DFT results

the gas-phase dissociation StBu → (CH3)2CS + CH3, parent molecule: tert-butanethiyl radical; B2GP-PLYP-D3(BJ)//ωB97X-D3(BJ) (remark: not checked against measurements); bond dissociation energy at 0 K: 1.29 eV
gas-phase dissociation SnEt3Cl → SnEt3 + Cl; ωB97M-V//ωB97X-D3(BJ) (remark: not checked against measurements); bond dissociation energy at 0 K: 4.31 eV
gas-phase dissociation SeH(vinyl) → Se(vinyl) + H; B2GP-PLYP-D3(BJ)//ωB97X-D3(BJ) (remark: not checked against measurements); bond dissociation energy at 0 K: 3.02 eV
Ru(CO)(N2) → Ru(N2) + CO (gas phase); B2GP-PLYP-D3(BJ)//ωB97X-D3(BJ) (remark: not checked against measurements); bond dissociation energy at 0 K: 2.36 eV
splitting of a free WCl4(NH2) molecule into neutral WCl3(NH2) and Cl fragments; r2SCAN-D4//ωB97X-D3(BJ) (remark: not checked against measurements); bond dissociation energy at 0 K: 3.55 eV
gas-phase dissociation RhCp(OH2) → RhCp + H2O; B2GP-PLYP-D3(BJ)//ωB97X-D3(BJ) (remark: not checked against measurements); bond dissociation energy at 0 K: 0.57 eV
gas-phase dissociation Si2Me6 → SiMe3 + SiMe3; PBE0-D3(BJ)//ωB97X-D3(BJ) (remark: not checked against measurements); bond dissociation energy at 0 K: 3.29 eV
gas-phase dissociation ZnEt(OH) → Zn(OH) + C2H5; ωB97M-V//ωB97X-D3(BJ) (remark: not checked against measurements); bond dissociation energy at 0 K: 2.99 eV
gas-phase dissociation ZrMe3 → ZrMe2 + CH3; ωB97M-V//ωB97X-D3(BJ) (remark: not checked against measurements; a ground state's spin is unsure); bond dissociation energy at 0 K: 3.22 eV
MoF5(SH) → MoF5 + SH (gas phase); r2SCAN-D4//ωB97X-D3(BJ) (remark: not checked against measurements); bond dissociation energy at 0 K: 1.67 eV
the gas-phase dissociation FeF2(CO)2 → FeF2(CO) + CO; PBE0-D3(BJ)//ωB97X-D3(BJ) (remark: not checked against measurements); bond dissociation energy at 0 K: 0.54 eV
splitting of a free SiCl2(OSiH3) molecule into neutral SiCl(OSiH3) and Cl fragments; r2SCAN-D4//ωB97X-D3(BJ) (remark: not checked against measurements); bond dissociation energy at 0 K: 3.09 eV